Computed values

With HSE06//r2SCAN+rVV10, we obtain for clean 4H-SiC(11-20) after uptake of 7.5 HF/nm² (in-plane supercell area: 1.07 nm2) (remark: r2SCAN+rVV10 missed its lab check on level shifts) a highest occupied level of the slab's upper half (relative to vacuum) of -7.31 eV and a lowest unoccupied level of the slab's upper half (relative to vacuum) of -3.25 eV.
With r2SCAN+rVV10, we obtain for HF/β-Si3N4(0001) (reconstructed, initially bare, HF coverage 0.7 nm⁻²) (in-plane supercell area: 1.50 nm2) a highest occupied level of the slab's upper half (relative to vacuum) of -6.21 eV and a lowest unoccupied level of the slab's upper half (relative to vacuum) of -2.96 eV.